The band of the symmetric B-H stretch of BH2 bonded to two Si (one mode per cell) at the reacting site after the step B2H6(g) → BH3* + BH3(g) (at the two atoms of one dimer (bare Si and bare Si)) on (2×1) Si(001) with H termination everywhere else (computational cell 2.4 nm² in area) was studied in rev-vdW-DF2 (remark: not checked against measurements; the product may have lower forms), where its infrared intensity (per cell, field normal to the surface) equals 20 km/mol.